When the reaction [C2H5O]* + Mo(cht)(CO)3 → [C2H5O]Mo(cht)(CO)2* + CO (Mo(cht)(CO)3 = tricarbonyl(cycloheptatriene)molybdenum) at a full inhibitor layer of ethanol (bound by EtOH → C2H5O* + ½ H2; 6.7 per nm²) on clean TiN(100) surface (surface cell area 1.78 nm², p = 10 Pa) is calculated with transition-state theory on optB88-vdW//r2SCAN+rVV10 (remark: not checked against measurements; from a constrained structure, not a true saddle; its electronic state is in doubt; with estimated vibrations), the base-10 logarithm of the unimolecular rate constant from the adsorbed state in s⁻¹ at 250 °C is -35.5.
When HfCl4 adsorbed on a full inhibitor layer of butylsilane (bound by SiH3(nBu) → SiC4H11* + ½ H2; 4.7 per nm²) on bare (110) face of tungsten (surface cell area 1.48 nm², p = 10 Pa) is calculated with transition-state theory on optB88-vdW//r2SCAN+rVV10 (remark: not checked against measurements; with estimated vibrations), the log10 θ_mol,eq (fractional, non-reactive) at 250 °C is -8.8.
We ran transition-state theory on rev-vdW-DF2//r2SCAN+rVV10 on bis(ethylcyclopentadienyl)ruthenium adsorbed on a full inhibitor layer of (tert-butyl)(dimethylamino)dimethylsilane (bound by SiMe2(tBu)(NMe2) + H* → SiC6H15* + C2H7N; 2.1 per nm²) on a-SiO2 with an OH site density of 4.1 sites/nm² (surface cell area 1.45 nm², p = 10 Pa) (remark: not checked against measurements; one patch of a glass that a learned potential made; the slab has a lower form; with estimated vibrations) and found that its log10 θ_mol,eq (fractional, non-reactive) at 250 °C is -7.8.
We ran transition-state theory on optB88-vdW//r2SCAN+rVV10 on the reaction N-H* + Rh(acac)3 → N-Rh(acac)2* + Hacac (Rh(acac)3 = tris(acetylacetonato)rhodium) on amorphous Si3N4 with 4.3 NH2 and 4.3 NH per nm² (2.33 nm² cell, gas at 10 Pa) (remark: r2SCAN+rVV10 missed its lab check on sticking probabilities; a lower path may exist; its edge-sharing tetrahedra may be unusually reactive; one patch of a glass that a learned potential made; the slab has a lower form) and found that its E_a(from adsorbed state, 250 °C) in the Arrhenius rate law is 1.51 eV, its base-10 logarithm of the unimolecular rate constant from the adsorbed state in s⁻¹ at 250 °C is -2.3, its log10(k_rev/s⁻¹) at 250 °C is 7.0 and its log10 of the reaction probability at 250 °C is -10.7.
When the reaction O-[C3H9Si]* + ZrCl4 → O-ZrCl3* + [C3H9Si]Cl at a full inhibitor layer of (dimethylamino)trimethylsilane (bound by SiMe3(NMe2) + H* → SiC3H9* + C2H7N; 2.5 per nm²), less one molecule per cell, on amorphous HfO2 with 6.7 OH per nm² (1.19 nm² cell, gas at 10 Pa) is calculated with transition-state theory on optB88-vdW//r2SCAN+rVV10 (remark: not checked against measurements; one patch of a glass that a learned potential made; with estimated vibrations), the base-10 logarithm of the unimolecular rate constant from the adsorbed state in s⁻¹ at 250 °C is -7.9.
We ran r2SCAN+rVV10 on the reaction MoF6 → MoF4* + F* + F* at a full inhibitor layer of (dimethylamino)trimethylsilane (bound by SiMe3(NMe2) → SiC5H14N* + ½ H2; 2.0 per nm²), less one molecule per cell, on bare Mo(110) (1.54 nm² cell) (remark: not checked against measurements; other bonds change too) and found that its reaction energy with the products still adsorbed, referenced to the separated reactants is -5.93 eV.
We ran transition-state theory on optB88-vdW//r2SCAN+rVV10 on the reaction [C4H9S]* + HfCp(OMe)3 → OMe* + [C4H9S]Hf(C5H5)(OMe)2 (HfCp(OMe)3 = (cyclopentadienyl)trimethoxohafnium) at a full inhibitor layer of butanethiol (bound by BuSH → C4H9S* + ½ H2; 6.1 per nm²), less one molecule per cell, on bare (111) face of copper (surface cell area 1.48 nm², p = 10 Pa) (remark: not checked against measurements; from a constrained structure, not a true saddle; with estimated vibrations) and found that its E_a(from adsorbed state, 250 °C) in the Arrhenius rate law is 3.39 eV, its base-10 logarithm of the unimolecular rate constant from the adsorbed state in s⁻¹ at 250 °C is -22.1 and its log10 of the reaction probability at 250 °C is -31.4.
When the reaction O-H* + HfCp2Cl2 → O-Hf(C5H5)Cl2* + CpH (HfCp2Cl2 = dichlorobis(cyclopentadienyl)hafnium) on hydroxylated monoclinic ZrO2(-111), with 4.5 bridging OH per nm² (1.33 nm² cell, gas at 10 Pa) is calculated with transition-state theory on optB88-vdW//r2SCAN+rVV10 (remark: r2SCAN+rVV10 missed its lab check on sticking probabilities; a higher saddle may lie on the way; a lower path may exist; other bonds change too), the log10(k_rev/s⁻¹) at 250 °C is 9.1 and the log10 of the reaction probability at 250 °C is -0.1.
We ran r2SCAN+rVV10 on the reaction Ru(tmm)(CO)3 → C7H5O3Ru* + H* (by C-H scission; Ru(tmm)(CO)3 = tricarbonyl(trimethylenemethane)ruthenium) at a full inhibitor layer of diethyl disulfide (bound by Et2S2 → 2 C2H5S*; 2.5 per nm²) on bare (0001) face of ruthenium (A = 1.57 nm² per cell) (remark: not checked against measurements; the inhibitors move aside, over an unknown barrier) and found that its reaction energy with the products still adsorbed, referenced to the separated reactants is 0.12 eV.
We ran transition-state theory on optB88-vdW//r2SCAN+rVV10 on the reaction MoCl5 → MoCl4* + Cl* at a full inhibitor layer of butylphosphonic acid (bound by BuPO3H2 → PC4H10O3* + H*; 2.8 per nm²) on native cobalt oxide, modelled as wurtzite CoO(0001) with 5.7 bridging OH/nm² (surface cell area 1.40 nm², p = 10 Pa) (remark: not checked against measurements; from a constrained structure, not a true saddle; this method nearly closes the oxide's gap; with estimated vibrations) and found that its base-10 logarithm of the unimolecular rate constant from the adsorbed state in s⁻¹ at 400 °C is 3.5.
We ran r2SCAN+rVV10 on the reaction O-H* + ZnEt2 → O-ZnEt* + C2H6 (ZnEt2 = diethylzinc) at a full inhibitor layer of (dimethylamino)trimethylsilane (bound by SiMe3(NMe2) + H* → SiC3H9* + C2H7N; 2.7 per nm²), less one molecule per cell, on amorphous Al2O3 with 7.2 OH per nm² (1.11 nm² cell) (remark: one patch of a glass that a learned potential made; the slab has a lower form) and found that its net Bader charge of the reacting O atom at the TS is -1.57 e, its net Bader charge of the reacting H atom at the TS is 0.45 e, its net Bader charge of the reacting Zn atom at the TS is 0.96 e and its net Bader charge of the reacting C atom at the TS is -0.40 e.
When the reaction O-H* + Hf(MeCp)2Me2 → O-Hf(MeCp)Me2* + MeCpH (Hf(MeCp)2Me2 = dimethylbis(methylcyclopentadienyl)hafnium) on model native oxide of Mo: a-MoO3, 4.1 OH nm⁻² (surface cell area 1.46 nm², p = 10 Pa) is calculated with transition-state theory on optB88-vdW//r2SCAN+rVV10 (remark: r2SCAN+rVV10 missed its lab check on sticking probabilities; an upper limit; from a constrained structure, not a true saddle; one patch of a glass that a learned potential made; with estimated vibrations), the log10 of net reaction events per site per second at 150 °C, disregarding competing reactions is 1.8, the log10 of net reaction events per site per second at 250 °C, disregarding competing reactions is 1.1, the log10 of net reaction events per site per second at 350 °C, disregarding competing reactions is 0.7 and the log10 of net reaction events per site per second at 450 °C, disregarding competing reactions is 0.4.